Simulation summary

At the ωB97M-V/SMD//B3LYP-D4 level, the aqueous cleavage of the Al-O bond of Al(OH)2(H2O)-OAl(OH)2(H2O) (a cluster model of Al2O3) by NH3 (3 further explicit waters, etchant at 1 mol/L, a path on which the metal first binds the new group) (remark: this method missed its lab check; includes the metal's uptake of water; the metal may hold too few waters; forms with a further bridge, which can be much lower, were left out) shows an electronic energy of the product complex relative to the isolated reactants of -89.6 kJ mol⁻¹.
At the HSE06 on r²SCAN geometries level, a Ga atom (bonded to 5 O; 3.94 Å from the defect) at interstitial H (charge -1; as H on metal; nearest metals In at 1.8 Å, In at 2.2 Å, In at 2.8 Å, Ga at 3.6 Å and In at 3.6 Å) in amorphous In-Ga-Zn-O (In:Ga:Zn = 3:1:1) (remark: such values missed their lab check; a learned potential made the glass; the structure isn't a minimum in HSE06; usually not the lowest form at this charge; includes a lasting rearrangement of the glass) shows a ⁷¹Ga quadrupolar coupling constant C_Q of -33.6 MHz.
At the rev-vdW-DF2 level, the reaction Ru(EtCp)(dmpd)* → Ru(EtCp)* + dmpd* on Ru(0001) precovered with 7.5 CO per nm² (1.59 nm² cell, dmpd: 2,4-dimethylpentadienyl) (remark: this method missed its lab check on clean surfaces' barriers; the barrier may be too high, as the path starts above the reactants' lowest state; DFT didn't follow the whole path; the clean surface's value is doubtful) shows a change in apparent activation energy relative to the clean surface, both measured from the gas phase of 0.55 eV.
At the RPBE//r²SCAN+rVV10 level, the reaction Ba* + 2 F* + H2(g) → Ba vacancy + BaHF(g) + HF(g) at a top Ba atom (originally bonded to 7 F) on BaF2(111) (1.48 nm² cell) (remark: r2SCAN+rVV10 missed its lab check on which materials etch) shows an energy of the overall reaction per atom removed of 6.57 eV.